Simulation summary

crystal, case, functional, remark, Zr 3d5/2 chemical shift referenced to the substrate's own Zr 3d5/2 line [eV], initial-state contribution to the Zr 3d5/2 core-level shift relative to the substrate peak [eV], ΔBE_final(Zr 3d5/2) vs. substrate peak [eV]
monoclinic ZrO2(-111) hydroxylated to 4.5 bridged OH groups/nm², "surface Zr atom (bonded to 6 O, and to F of the adsorbate; 1.6 Å below the adsorbate-free surface's top heavy atom; one of 2 alike) beside intact adsorbed HfF4, adsorbate coverage of 0.75 per nm²", r2SCAN ΔSCF on r2SCAN+rVV10 geometries, "its lab check passed, but had no case like this; a bond of the surface opens; less sure for a transition metal in a compound", 0.09, -0.05, 0.14